DFT results

Ti(CH3)(NH)Cl3* → Ti(CH3)Cl3* + NH* on N/Ti-terminated TiN(100)
functional: harmonic transition-state theory on r²SCAN+rVV10//rev-vdW-DF2
remark: the same calculation in rev-vdW-DF2 missed its lab check on barriers; the barrier may be too low, as DFT didn't follow the whole path
log10 of the rate constant of the forward reaction in s⁻¹ at 200 °C: -10.1
log10 of the rate constant of the forward reaction in s⁻¹ at 300 °C: -6.3
log10 of the rate constant of the forward reaction in s⁻¹ at 400 °C: -3.5
log10 of the site-normalized backward rate constant in s⁻¹ at unit coverages, 300 °C: -1.2